Computed values

## InGaZnO4 (indium gallium zinc oxide) (space group P2/m, no. 10), vanadium substituting for Ga, ordered cations, spin moment of 1 μB in the +1 charge state and 2 μB in the 0 charge state
r2SCAN results
remark: the carrier changes its orbital on the way; one charge would lose its carrier to a band; such barriers missed their lab check, and real ones can be far lower
classical hole capture barrier at charge 0 from the configuration coordinate diagram: 0.30 eV

## α-cristobalite SiO2(101) surface with 2.4 OSi(CH3)3 and 2.4 OH groups per nm², O atom (in C2H4O2; bonded to C, and to Si of the surface; accepting an H bond from O) of reacted acetic acid (turned into C3H7O2 (with CH3 from the slab, on Si)), areal coverage of 0.61 per square nanometer
r2SCAN+rVV10 results
remark: one of several forms of this termination; other products may be lower
d(O–C): 1.44 angstrom
O–Si bond length to the surface: 1.65 angstrom
H···A distance as acceptor A in O–H···A: 1.85 angstrom
vertical position with respect to the top non-H surface atom prior to adsorption: -1.7 angstrom

## bare Ru(0001), S atom (bonded to 3 Ru of the surface) of reacted COS (split into CO (on Ru) and S (on Ru)), coverage 0.99 per nm²
RPBE ΔSCF on r2SCAN+rVV10 geometries results
remark: its lab check passed, but had no case like this; other products may be lower
binding energy Eb of the sulfur 2p3/2 level with respect to the Fermi energy after calibration to one experimental line: 161.59 eV

## porous low-k organosilicate glass (SiCOH) with two methyl groups per three Si atoms (simulated as Si27C18O45H54), one CO molecule, at the migration bottleneck of one glass model, centred 3.02 Å from the nearest atom before gas insertion, tightest contact 2.97 Å from guest O to host H
PBE0-D3(BJ) on r2SCAN+rVV10 geometries results
remark: not checked against measurements; the glass is a bond-switching model; a lower path may be missing; the top is approximate, as no saddle converged
bottleneck energy of the easiest permeation path through the glass, relative to the permeant in vacuum: -0.13 eV
activation energy for diffusion, from the most stable site to the top of the easiest path through the glass: 0.09 eV

## gaseous InMe2F, name: fluorodimethylindium
B2GP-PLYP-D3(BJ)//ωB97X-D3(BJ) results
remark: not checked against measurements
VIE: 9.93 eV
adiabatic ionization potential: 9.04 eV
EA_ad: 0.61 eV
first VDE of the corresponding monoanion: 1.48 eV

## monoclinic hafnium(IV) oxide (space group P21/c, no. 14), H in an interstitial position (H_i), charge 0, spin 1/2, about C1 symmetry, nucleus: O with 3 Hf at 2.05 to 2.14 Å and 1 H at 2.18 Å, 2.18 Å from the atom with the most spin
HSE06 results
remark: this charge is never the stable one
¹⁷O HFC principal value Aii (lowest in magnitude): -12.3 MHz
principal component of A(¹⁷O) with the second-largest magnitude: -12.5 MHz
¹⁷O HFC principal value Aii (greatest in magnitude): -26.8 MHz
core-polarisation term of the isotropic ¹⁷O HFCC: 3.50 MHz

## uncovered (110) face of molybdenum, C atom (bonded to 2 H, C and Ru, and to Mo of the surface) of intact adsorbed RuCpEt(CO)2, areal coverage of 0.89 per square nanometer
RPBE ΔSCF on r2SCAN+rVV10 geometries results
remark: not checked against measurements
core-level C 1s binding-energy shift (relative to C bonded to 2 H, C and Ru in gaseous RuCpEt(CO)2, after adding the adsorbate-free surface's work function): -0.88 eV

## Ni/Si-terminated NiSi(111) with adsorbed CH3CH2CH3
detailed balance with unit sticking on rev-vdW-DF2 results
remark: this method missed its lab check on binding energies
log10(kd/s⁻¹) for desorption at 200 °C: 11.8
log10(kd/s⁻¹) for desorption at 300 °C: 12.3
log10(kd/s⁻¹) for desorption at 400 °C: 12.6

## the reaction CH3CH2CH2* → CH3CHCH2* + H* on Si-terminated PtSi(011) (axes b < a < c)
harmonic transition-state theory on rev-vdW-DF2 results
remark: this method missed its lab check on barriers
lg(k_fwd/s⁻¹) at 200 °C: 0.8
lg(k_fwd/s⁻¹) at 300 °C: 2.9
lg(k_fwd/s⁻¹) at 400 °C: 4.4
base-10 logarithm of the per-site reverse rate constant in s⁻¹ at 300 °C and unit coverages: 1.7

## (2×1)-reconstructed Si(100) surface with each dimer atom capped by one H, F atom (in C4F5; bonded to C; F-C 1.36 Å) of reacted hexafluorobutadiene (split into C4F5 (on Si) and F (on Si)), areal coverage of 0.85 per square nanometer
r2SCAN+rVV10 results
remark: other products may be lower
vertical position with respect to the top non-H surface atom prior to adsorption: 2.3 angstrom

## (0001) surface of β-Si3N4 with 6.0 OH and 6.0 NH groups per square nanometre, reaction O-H* + RuCpEt(CO)2 → O-Ru(C5H5)(CO)2* + C2H6 (RuCpEt(CO)2 = dicarbonyl(cyclopentadienyl)(ethyl)ruthenium), cell footprint 1.50 nm², gas pressure set to 10 Pa
transition-state theory on rev-vdW-DF2//r2SCAN+rVV10 results
remark: this method missed its lab check on sticking probabilities; the slab has a lower form
Arrhenius activation energy at 250 °C, relative to the adsorbed state: 1.14 eV
log10 of the rate constant from the adsorbed state in s⁻¹ at 250 °C: 1.4
log10 kr (reverse reaction, kr in s⁻¹) at 250 °C: -3.6
log10 of the reactive sticking probability at 250 °C: -11.7

## As2Se3 (space group C2/m), Ge on As's site, on the 4i site with 6 Se neighbours at a mean 2.68 Å
DD-RSH-CAM results
nearest-neighbour distance dNN of Ge (neighbour: Se), charge +1: 2.37 angstrom
off-centre displacement of the Ge atom at charge +1: 0.85 angstrom
nearest-neighbour distance dNN of Ge (neighbour: Se), charge -1: 2.65 angstrom
off-centre displacement of the Ge atom at charge -1: 0.08 angstrom

## tetragonal (P42/nmc) HfO2 with Si on 3.12% of the cation sites, stress-free, one quasi-random Hf31SiO64 cell
r2SCAN+rVV10 results
remark: the cell is held, and may deform if free
effective polar phonon frequency: 159 cm^-1

## epitaxial Ni strained to the in-plane lattice of Al(110)
r2SCAN+rVV10 results
ε = (a∥ − a0)/a0, with a0 from the film's own fcc (110): 15.1 %

## Cu (copper) (space group Fm-3m, no. 225), close-packed step with a triangular microfacet (type B) between (111) terraces, one atomic layer in height, derived from (221) without reconstruction, steps separated by terraces of width 7.3 Å
r2SCAN+rVV10 on rescaled PBEsol geometries results
remark: this method missed its lab check
step energy per repeat unit along the edge: 313 meV
step line energy: 124.1 meV/Å

## wurtzite AlN with Lu on 50% of the cation sites, stress-free, one quasi-random Al24Lu24N48 cell, single domain
HSE06 results
remark: the same calculation in r2SCAN+rVV10 missed its lab check
piezoelectric charge constant d33: 39.5 pm/V
piezoelectric charge constant d31: -15.8 pm/V
piezoelectric charge constant d15: -1.8 pm/V
d33,f (clamped film, along c): 16.45 pm/V